First-principles data

Ca5Au3 in I4/mcm; DFT (r2SCAN); volumetric mass density 5.92 g cm⁻³; energy above the convex hull of competing phases -1 meV per atom; cohesive energy 3.30 eV per atom; DOS at E_F 0.56 per eV per atom